Calculated properties

Within PBEsol ΔSCF on r2SCAN+rVV10 geometries, a surface Hf atom (bonded to 7 O; 1.8 Å below the adsorbate-free surface's top heavy atom) beside reacted BuPO3H2 (split into C4H10O3P (on Hf) and H (on O)) on hydroxylated monoclinic HfO2(-111), with 2.3 terminal OH and 2.3 bridging OH per nm² (coverage 0.76 per nm²) (remark: its lab check passed, but had no case like this; other products may be lower; less sure for a transition metal in a compound) is found to have a XPS chemical shift of Hf 4f7/2 from the substrate component of 0.13 eV.